gaseous Zn(NCO) (name: (isocyanato)zinc) was studied in G0W0@ωB97X-D3(BJ)//ωB97X-D3(BJ) (remark: not checked against measurements), where its electron binding energy of occupied level 1, numbered downward from the highest with degenerate levels taken together equals 9.1 eV, its electron binding energy of occupied level 2, numbered downward from the highest with degenerate levels taken together equals 10.6 eV, its electron binding energy of occupied level 3, numbered downward from the highest with degenerate levels taken together equals 10.8 eV, its electron binding energy of occupied level 4, numbered downward from the highest with degenerate levels taken together equals 14.9 eV, its electron binding energy of occupied level 5, numbered downward from the highest with degenerate levels taken together equals 15.1 eV and its electron binding energy of occupied level 6, numbered downward from the highest with degenerate levels taken together equals 15.1 eV. Within ωB97M-V//ωB97X-D3(BJ), the gas-phase proton-transfer reaction Rh(NH2)3F3 + NH3 → Rh(NH2)4F2 + HF (remark: this method missed its lab check on transition metals' reaction enthalpies; spin-contaminated) is found to have a ΔH of reaction at 298 K of 1.8 kJ mol⁻¹, a ΔG of reaction at 100 °C and 1 bar of 10.6 kJ mol⁻¹, a ΔG of reaction at 200 °C and 1 bar of 12.5 kJ mol⁻¹, a ΔG of reaction at 300 °C and 1 bar of 14.2 kJ mol⁻¹ and a ΔG of reaction at 400 °C and 1 bar of 15.7 kJ mol⁻¹. BH3* → BH2* + H* on Ir(111) already carrying 7.8 × 10¹⁴ Cl adatoms/cm² (cell cross-section 1.03 nm^2) was studied in r2SCAN+rVV10//rev-vdW-DF2 (remark: the same calculation in rev-vdW-DF2 missed its lab check on clean surfaces' barriers; the layer rearranges into a higher form than its reference, and a lower one may exist; the search may have missed a lower arrangement of the layer; the saddle is mainly another motion than the bond's breaking; further bonds break past the saddle), where its ETS − EIS, with the adsorbed reactant as initial state equals 0.15 eV. one NH3 molecule on free-standing monolayer h-BN with a 13-atom hole of the three rings about one B, singly H-terminated at all 9 rim atoms (physisorbed configuration) was studied in r2SCAN+rVV10, where its max. N–H bond length in the guest molecule equals 1.017 angstrom, its maximum atomic displacement Δr_max within the membrane equals 0.85 angstrom and its net magnetic moment equals 0.00 Bohr magnetons. Within r2SCAN on HSE06 geometries, a defect pair of a nitrogen-on-oxygen substitution and a silicon-on-aluminum substitution in theta-Al2O3 (charge +1, spin 1/2, on the Al site with 4 O at a mean 1.77 Å and the O site with 3 Al at a mean 1.79 Å, about C1 symmetry, nucleus: Si with 3 O at 1.64 to 1.67 Å and 1 N at 1.72 Å, part of the defect, 1.72 Å from the atom with the most spin) is found to have a local spin population from Voronoi analysis of 0.004 electrons. Within optB86b-vdW on r2SCAN geometries, vacancy-mediated magnesium diffusion in cubic ZrN [Fm-3m] (substituting for Zr, as a complex with a vacant Zr site) (remark: not checked against measurements) is found to have an Eb(solute–vacancy), with Eb > 0 for attraction of 0.05 eV. An O atom (bonded to 1 In and 2 Ga; 3.97 Å from the defect) at an O vacancy (charge +2; the missing O was bonded to 3 Ga; nearest metals Ga at 1.9 Å, Ga at 2.2 Å, Ga at 2.8 Å, Ga at 3.0 Å and Ga at 3.3 Å) in amorphous In-Ga-O with In:Ga = 1:5 was studied in r2SCAN (remark: such values missed their lab check; a learned potential made the glass; includes a lasting rearrangement of the glass), where its ¹⁷O quadrupolar coupling constant C_Q equals 5.37 MHz and its asymmetry ηQ of the quadrupole coupling tensor equals 0.29. An O atom (bonded to 2 In and 2 Ga at 1.88 to 2.46 Å) in amorphous In-Ga-O with In:Ga = 2:1 (sample 7, generated by quenching, no defect introduced) was studied in r2SCAN with semicore states (remark: such values missed their lab check; a learned potential made the glass), where its ¹⁷O quadrupolar coupling constant C_Q equals 3.60 MHz. Within HSE06, a copper-on-germanium substitution in cristobalite-like GeSe2 [I-42d] (remark: a charge may not be stable; a further charge may be stable; this method missed its lab check) is found to have a highest stable charge state of 3 e and a lower limit of the stable charge states of -3 e. Within HSE06, an yttrium-on-zirconium substitution in zircon-type ZrSiO4 (charge 0, spin 1/2, about C1 symmetry, nucleus: Si with 4 O at 1.61 to 1.66 Å, 2.93 Å from the atom with the most spin) (remark: the defect's images may have set the spin's place; the isotropic part lacks core polarization) is found to have a ²⁹Si A-tensor principal component of least magnitude of 11.8 MHz, an intermediate-magnitude principal value of the ²⁹Si hyperfine tensor of 13.3 MHz and a ²⁹Si HF tensor principal value Aii (largest in magnitude) of 13.6 MHz. A Ga atom (neighbours O at 1.83, 1.85, 1.89 and 1.91 Å; nearest metal Ga at 3.04 Å; 3.76 Å from the defect) at an O vacancy (charge +2; the missing O was bonded to 1 In and 2 Ga; nearest metals In at 2.1 Å, Ga at 2.2 Å, Ga at 2.4 Å, Ga at 3.0 Å and Ga at 3.7 Å) in amorphous In-Ga-O with In:Ga = 1:2 was studied in r2SCAN ΔSCF (remark: not checked against measurements; a learned potential made the glass; includes a lasting rearrangement of the glass; without the cell's charged background, about 0.2 eV higher per unit of positive charge), where its Ga 2p chemical shift in binding energy, referenced to the average of all Ga sites in the defect-free film equals 0.47 eV. Within RPBE//r2SCAN+rVV10, the removal of one surface atom as GeF4(g) on previously adsorbate-free (110) face of rutile-structure GeO2 in which 2 fluorine atoms take the place of each of 5.6 oxygen atoms per nm² (1.07 nm^2 surface supercell) (remark: not checked against measurements; an upper bound; sensitive to the slab's thickness) is found to have an E_removal (easiest site found, any ligands from the surface) of 1.15 eV. Within r2SCAN, vacancy-mediated indium diffusion in hexagonal AlTa2C [P6_3/mmc] (substituting for Al, as a complex with a vacant Al site) is found to have an In magnetic moment in the lowest-energy configuration of 0 Bohr magnetons, a ΔV_rel (ground state) of 4.2 Å3, a shortest In–Ta interatomic distance in the most stable configuration of 2.83 angstrom and a shortest In–Al interatomic distance in the most stable configuration of 2.99 angstrom. A surface Hf atom (bonded to 5 O and F, and to Cl of the adsorbate; 3.4 Å below the adsorbate-free surface's top heavy atom) beside intact adsorbed TaCl5 on HfO2 (amorphous, 6.7 surface F per nm²) (areal coverage of 0.84 per square nanometer) was studied in PBEsol ΔSCF on r2SCAN+rVV10 geometries (remark: its lab check passed, but had no case like this; one small patch, and a learned potential made the glass; the surface is metastable, as it has a lower form; less sure for a transition metal in a compound), where its EB(Hf 4f7/2) − EB(substrate Hf 4f7/2) equals 0.49 eV. Within r2SCAN molecular dynamics, one impact of a neutral 75 eV Ar atom on pristine ruthenium (0001) surface (arriving at 90° to the surface plane, directed at a point 0.1 Å from the highest ruthenium atom, line of approach 0.10 Å from top Ru and 1.48 Å from Ru 2.0 Å down from the top, target at 0 K, depths beneath the host's outermost atom, negative toward the vacuum) (remark: one trajectory, not a mean) is found to have a ΔE_pot(t = 0.7 fs) of -0.03 eV, a ΔE_pot(t = 4.1 fs) of -0.04 eV, a ΔE_pot(t = 7.5 fs) of 0.07 eV, a ΔE_pot(t = 10.9 fs) of 1.12 eV, a ΔE_pot(t = 14.5 fs) of 14.87 eV and a ΔE_pot(t = 17.8 fs) of 55.28 eV. a polar Pca2_1 Hf0.5Zr0.5O2(111) slab between the (0001) faces of two ruthenium electrodes shorted together (6 cation planes thick, ordered alloy, hcp Ru strained to fit the film, abrupt single-domain model, polarization counted from cubic fluorite, with Al in place of the metal of the electrode's first plane at its top interface) was studied in TASK on r2SCAN+rVV10 geometries (remark: not checked against measurements), where its average electron barrier of the two contacts, poled up minus poled down equals -0.05 eV. A Ga atom (bonded to 4 O; 3.55 Å from the defect) at an O vacancy holding one H (charge -1; as H on metal; the missing O was bonded to 2 Ga and 2 Zn; nearest metals Ga at 1.6 Å, Zn at 1.7 Å, Zn at 2.0 Å, Ga at 2.5 Å and Zn at 3.4 Å) in amorphous InGaZnO4 cooled from the melt at 3 K/ps was studied in LAK on r2SCAN geometries (remark: such values missed their lab check; a learned potential made the glass; it may ionize in a larger cell; metals trap two of the electrons, and in HSE06 such forms are almost never as stable as charge +1; the sign means little, as η is near 1), where its ⁷¹Ga quadrupolar coupling constant C_Q equals 6.4 MHz. The ligand transfer F* + SiF3Cl → Cl* + SiF4, which hands Cl to a top Ga atom (originally bonded to 3 F and 2 O) on F-terminated β-Ga2O3(010) (11.6 F/nm²) (1.37 nm^2 surface supercell) was studied in r2SCAN+rVV10 (remark: not checked against measurements; the ligand ends on another atom; the surface is metastable, as it has a lower form), where its reaction energy from the most strongly bound state found to the separated products equals 0.75 eV. A defect pair of a carbon-on-oxygen substitution and lithium at an interstitial site in quartz (SiO2) [P3_221] (spin state with total moment 2 μB for defect charge +1 and 1 μB for defect charge 0, metastable form of the defect at charge +1) was studied in DD-r2SCAN (remark: the pair isn't bound at some charges; such values missed their lab check), where its FWHM at 0 K of the luminescence from electron capture by a centre of charge +1 equals 0.76 eV and its PL FWHM (0 K, hole capture, initial charge 0) equals 0.75 eV. K on Be's site in wurtzite BeO [P63mc] was studied in r2SCAN with HSE06 band edges (remark: a further charge may be stable; this method missed its lab check), where its highest stable charge state equals 0.00 e and its lower limit of the stable charge states equals -1 e. t-phase HfO2 (space group P42/nmc) with 3.12 cation% La and 3.12 cation% V (zero pressure, one Hf30LaVO64 SQS) was studied in r2SCAN+rVV10 (remark: the tetragonal cell is distorted, and is tetragonal only on average), where its effective coordination number of oxygen equals 3.1 and its mean interatomic distance from O to its bonded neighbors equals 2.109 angstrom. Within r2SCAN, a Ga atom (bonded to 5 O; 3.58 Å from the defect) at an O vacancy (charge +2; the missing O was bonded to 2 Ga and 1 Zn; nearest metals Zn at 1.9 Å, Ga at 1.9 Å, Ga at 3.0 Å, Zn at 3.3 Å and Ga at 3.5 Å) in amorphous Ga-Zn oxide (Ga:Zn = 2:1) (remark: not checked against measurements; a learned potential made the glass; without the cell's charged background, about 0.2 eV higher per unit of positive charge; with the core hole its sign may differ) is found to have an initial-state Ga 1s core-level binding energy shift relative to the Ga average in the defect-free film of -0.22 eV and a Ga 1s binding energy shift in the initial-state approximation, relative to the same atom without the defect of -0.20 eV. Within HSE06, a defect pair of a fluorine-on-oxygen substitution and a zirconium-on-scandium substitution in cubic Sc2O3 [Ia-3] (lowest-energy configuration for each charge state) (remark: not checked against measurements) is found to have an E(+1/0) - E_VBM of 4.80 eV, a pressure coefficient of the (+1/0) transition level relative to the valence band maximum of 13 meV/GPa and a pressure coefficient of the energy separation from the (+1/0) level up to the CBM of -5 meV/GPa. Within r2SCAN ΔSCF, a defect pair of a phosphorus-on-silicon substitution and a titanium-on-silicon substitution in beta-Si3N4 (charge +1, atom: N with 1 P at 1.62 Å, 1 Si at 1.75 Å and 1 Ti at 1.94 Å, 1.6 Å from the defect) (remark: such values missed their lab check) is found to have a N 1s core-level shift relative to the same site in the perfect crystal of 0.67 eV, a N 1s binding energy minus its site-averaged value in the defect-free lattice of 0.77 eV, an initial-state term of ΔEB(N 1s) (defective minus perfect crystal, same site) of 0.94 eV and a ΔEB(N 1s) due to final-state effects (vs. the same site in the pristine host) of -0.27 eV.